Simulation summary

Compound & System & Method & Remark & Activation barrier (from the adsorbed state) [eV] & Transition-state energy (relative to the separated reactants) [eV] \\
\hline
fully OH-capped Si(111) (1:1 ratio of OH to top-layer Si) & etch step (*Si)3Si(OH) + H2O(g) + H2O(g) → (*Si)2Si(OH)2 + *SiH + H2O(g) (H2O breaking the Si-Si back bond, with a second H2O as the proton's relay), 1.15 nm² cell & r2SCAN+rVV10 & this method missed its lab check on barriers; a barrierless path may exist; a higher saddle may lie on the way; the saddle covers only a later part of the step & 2.41 & 0.66 \\